Crystal, Space group, System, Theory, Remark, Result
BHOC(CH3)(CHC(CH3)(O)) adsorbate on Rh(100), -, -, rev-vdW-DF2, "a bond is so stretched that an adsorbate may be little more than its pieces; some starts fell apart, so it may be short-lived", longest C-C bond length in the adsorbate 1.52 angstrom
zinc-blende ZnS, F-43m, copper interstitial, r2SCAN, -, "nearest-neighbour Cu–S distance, charge state -1 2.18 angstrom"
quartz (SiO2), P3_221, scandium-on-silicon substitution, HSE06, a charge may not be stable; the carriers may be the host's own; not checked against measurements, most positive thermodynamically stable charge state 3 e
"SiH3SiH2SiH2/TaSi2(10-12) (Si termination, CH3 precoverage 7.9 nm⁻²)", -, supercell area of 1.53 nm², RPBE//rev-vdW-DF2, "the same calculation in rev-vdW-DF2 missed its lab check on clean surfaces; the surface itself rearranges; the layer rearranges into a higher form than its reference, and a lower one may exist; the layer has a lower arrangement that the search missed", formation energy w.r.t. SiH4(g) + H2(g) 1.37 eV
Si(110) covered with hydrogen except at the reacting site, -, "band of the umbrella of GeH3 bonded to Ge (one mode per cell) at the reacting site after the step Ge2H6(g) → Ge2H5* + H* (at two bonded surface atoms (bare Si and bare Si)), 1.3 nm² surface cell", r2SCAN+rVV10, the product may have lower forms, band position (harmonic approximation) 783 cm⁻¹; harmonic wavenumber after deuteration (H → D) 562 cm⁻¹
bare Co(0001), -, "Ga atom (bonded to 3 C, and to 3 Co of the surface) of intact adsorbed GaMe3, coverage 1.19 per nm²", r2SCAN+rVV10, "at best metastable, as a reacted form is lower", Ga-C bond length (min) 2.00 angstrom; maximum Ga–C bond length 2.07 angstrom; closest Ga–Co contact distance to the surface 2.57 angstrom; Ga-Co bond length to surface (max) 2.59 angstrom; vertical distance above the highest heavy atom of the adsorbate-free surface 2.2 angstrom
reaction Al(CH3)* → Al* + CH3* on Al/Rh-terminated RhAl(110) precovered with 4.0 Cl per nm², -, supercell area of 1.01 nm², harmonic transition-state theory on r2SCAN+rVV10//rev-vdW-DF2, "the same calculation in rev-vdW-DF2 missed its lab check on clean surfaces' barriers; the barrier may be too high, as the path starts above the reactants' lowest state", log10(kf/s⁻¹) at 200 °C -8.7; log10(kf/s⁻¹) at 300 °C -5.1; log10(kf/s⁻¹) at 400 °C -2.6
a-In-Ga-O (cation ratio In:Ga = 1:1), -, "In atom (bonded to 5 O; to 6 O without the defect; 3.82 Å from the defect) at an O vacancy holding one H (charge +1; as H on metal; the missing O was bonded to 3 In and 1 Ga; nearest metals In at 2.0 Å, In at 2.1 Å, Ga at 2.4 Å, In at 2.6 Å and In at 3.8 Å)", HSE06 on r2SCAN geometries, "such values missed their lab check, which had only other elements; a learned potential made the glass", C_Q(¹¹⁵In) 369 MHz